Compound & Symmetry & System & Method & Remark & ΔE$_{sub}$ [eV] \\
\hline
rhombohedral double perovskite Ba$_{2}$BiTaO$_{6}$ & - & point defect Ga$_{Ta}$, 1 in 4 & r²SCAN+rVV10 & - & 6.51 \\
Hg$_{2}$GeSe$_{4}$ & I$\bar{4}$ & point defect Ga$_{Hg}$ (site 2 of 2), 1 in 10 & PBEsol & - & -0.16 \\
Zr$_{3}$AlC$_{2}$ MAX phase & - & point defect Ti$_{Al}$, 1 in 6 & r2SCAN & - & 1.64 \\
Ba$_{2}$SrS$_{3}$ & P$\bar{3}$m1 & point defect Y$_{Ba}$, 1 in 18 & r²SCAN+D3(BJ)-ATM+SOC & doubtful: it includes the strain energy of another functional's geometry & 0.62 \\